Simulation summary

RPBE on rescaled r2SCAN geometries gives N trapped at a vacancy of Ta in tantalum disilicide (TaSi2) (P6_222, No. 180) (N neighboring 4 Si, incl. Ta vacancy formation, μ_N from NH3 with H2 as product, μ_Ta from pure Ta) (remark: not checked against measurements) a solution energy (without zero-point energy) of 5.02 eV and a solution energy (with zero-point energy from r2SCAN) of 4.61 eV.

rev-vdW-DF2 on r2SCAN+rVV10 geometries predicts that one H2O molecule in CaMgSi2O6 with an amorphous structure (lowest-energy solute site in one amorphous cell, centred 2.16 Å from the nearest atom of the solute-free host, minimum solute–host separation r(H–O) = 1.51 Å) (remark: not checked against measurements; a learned potential made the glass; bonds of the glass change; for the intact gas, which may also react with the glass) has a solution energy (from the free gas, negative if bound) of -0.85 eV.

PBEsol on r2SCAN geometries gives an Ir(Ti) center in dititanium nitride (Ti2N) (P4_2/mnm, No. 136) (remark: not checked against measurements) a solution energy (against bulk Ir and bulk Ti) of 2.30 eV.

optB86b-vdW on r2SCAN geometries predicts that an Ag(Rh) center in rhodium silicide (RhSi) (Pnma, No. 62) (remark: not checked against measurements) has a solution energy (against bulk Ag and bulk Rh) of 2.13 eV.